Simulation summary

- intermetallic MoInSn (space group Fddd, No. 70), 119Sn Mössbauer spectrum: DFT-r2SCAN Sn Mössbauer shift δ (w.r.t. CaSnO3 or SnO2) 1.92 mm/s, quadrupole splitting (QS) at the Sn site 2.21 mm/s, Vzz(Sn) -24.9 ×10²¹ V/m², Sn quadrupolar asymmetry parameter ηQ 0.67
- intermetallic BaCu2Sn2 (space group C2/m, No. 12), 119Sn Mössbauer spectrum: DFT-r2SCAN Sn Mössbauer shift δ (w.r.t. CaSnO3 or SnO2) 2.03 mm/s, quadrupole splitting (QS) at the Sn site 1.96 mm/s, Vzz(Sn) -21.9 ×10²¹ V/m², Sn quadrupolar asymmetry parameter ηQ 0.71
- BaPd2Sn2 (space group C2/m), 119Sn Mössbauer spectrum: DFT-r2SCAN Sn Mössbauer shift δ (w.r.t. CaSnO3 or SnO2) 2.00 mm/s, quadrupole splitting (QS) at the Sn site -1.21 mm/s, Vzz(Sn) 14.6 ×10²¹ V/m², Sn quadrupolar asymmetry parameter ηQ 0.16
- LiSn(CO3)(PO4) (space group P2_1/m, No. 11), 119Sn Mössbauer spectrum: DFT-r2SCAN Sn Mössbauer shift δ (w.r.t. CaSnO3 or SnO2) -0.10 mm/s, quadrupole splitting (QS) at the Sn site 0.73 mm/s, Vzz(Sn) -8.15 ×10²¹ V/m², Sn quadrupolar asymmetry parameter ηQ 0.70
- intermetallic TiRhPdSn (space group I-4m2, No. 119), 119Sn Mössbauer spectrum: DFT-r2SCAN Sn Mössbauer shift δ (w.r.t. CaSnO3 or SnO2) 1.34 mm/s, quadrupole splitting (QS) at the Sn site -0.55 mm/s, Vzz(Sn) 6.64 ×10²¹ V/m², Sn quadrupolar asymmetry parameter ηQ 0.00
- Sr2Be2SnO6 (strontium beryllium tin oxide) (space group R-3m, No. 166), 119Sn Mössbauer spectrum: DFT-r2SCAN Sn Mössbauer shift δ (w.r.t. CaSnO3 or SnO2) -0.03 mm/s, quadrupole splitting (QS) at the Sn site 0.26 mm/s, Vzz(Sn) -3.18 ×10²¹ V/m², Sn quadrupolar asymmetry parameter ηQ 0.00
- Hf5Sn3N (space group P63/mcm), 119Sn Mössbauer spectrum: DFT-r2SCAN Sn Mössbauer shift δ (w.r.t. CaSnO3 or SnO2) 1.62 mm/s, quadrupole splitting (QS) at the Sn site 1.35 mm/s, Vzz(Sn) -14.9 ×10²¹ V/m², Sn quadrupolar asymmetry parameter ηQ 0.77
- NaSn(CO3)(PO4) (space group P2_1/m, No. 11), 119Sn Mössbauer spectrum: DFT-r2SCAN Sn Mössbauer shift δ (w.r.t. CaSnO3 or SnO2) -0.07 mm/s, quadrupole splitting (QS) at the Sn site 0.61 mm/s, Vzz(Sn) -7.21 ×10²¹ V/m², Sn quadrupolar asymmetry parameter ηQ 0.30
- Sr4SnAt4 (space group C2/m, No. 12), 119Sn Mössbauer spectrum: r2SCAN+rVV10 Sn Mössbauer shift δ (w.r.t. CaSnO3 or SnO2) 1.86 mm/s, quadrupole splitting (QS) at the Sn site 0.31 mm/s, Vzz(Sn) -3.40 ×10²¹ V/m², Sn quadrupolar asymmetry parameter ηQ 0.82
- intermetallic BaPdZnSn2 (space group I-4m2, No. 119), 119Sn Mössbauer spectrum: DFT-r2SCAN Sn Mössbauer shift δ (w.r.t. CaSnO3 or SnO2) 1.95 mm/s, quadrupole splitting (QS) at the Sn site -0.94 mm/s, Vzz(Sn) 11.3 ×10²¹ V/m², Sn quadrupolar asymmetry parameter ηQ 0.16
- Cu13SnVAs2S16 (space group Cc), 119Sn Mössbauer spectrum: DFT-r2SCAN Sn Mössbauer shift δ (w.r.t. CaSnO3 or SnO2) 1.55 mm/s, quadrupole splitting (QS) at the Sn site -0.07 mm/s, Vzz(Sn) 0.82 ×10²¹ V/m², Sn quadrupolar asymmetry parameter ηQ 0.64
- intermetallic Ga2Al2Sn (space group I4/mmm, No. 139), 119Sn Mössbauer spectrum: DFT-r2SCAN Sn Mössbauer shift δ (w.r.t. CaSnO3 or SnO2) 3.20 mm/s, quadrupole splitting (QS) at the Sn site 0.69 mm/s, Vzz(Sn) -8.30 ×10²¹ V/m², Sn quadrupolar asymmetry parameter ηQ 0.00
- K2HgSnTe2Se2 (space group Fmm2, No. 42), 119Sn Mössbauer spectrum: r2SCAN+rVV10 Sn Mössbauer shift δ (w.r.t. CaSnO3 or SnO2) 1.72 mm/s, quadrupole splitting (QS) at the Sn site -0.21 mm/s, Vzz(Sn) 2.45 ×10²¹ V/m², Sn quadrupolar asymmetry parameter ηQ 0.57
- Sc3IrPd2Sn3 (space group P-62m), 119Sn Mössbauer spectrum: DFT-r2SCAN Sn Mössbauer shift δ (w.r.t. CaSnO3 or SnO2) 1.58 mm/s, quadrupole splitting (QS) at the Sn site -0.79 mm/s, Vzz(Sn) 9.28 ×10²¹ V/m², Sn quadrupolar asymmetry parameter ηQ 0.45
- intermetallic La3Y2Sn3 (space group P6_3/mcm, No. 193), 119Sn Mössbauer spectrum: DFT-r2SCAN Sn Mössbauer shift δ (w.r.t. CaSnO3 or SnO2) 1.84 mm/s, quadrupole splitting (QS) at the Sn site -0.80 mm/s, Vzz(Sn) 8.82 ×10²¹ V/m², Sn quadrupolar asymmetry parameter ηQ 0.77
- K3PaSn2O6 (potassium protactinium tin oxide) (space group P-3m1, No. 164), 119Sn Mössbauer spectrum: DFT-r2SCAN Sn Mössbauer shift δ (w.r.t. CaSnO3 or SnO2) 2.16 mm/s, quadrupole splitting (QS) at the Sn site 2.05 mm/s, Vzz(Sn) -24.7 ×10²¹ V/m², Sn quadrupolar asymmetry parameter ηQ 0.00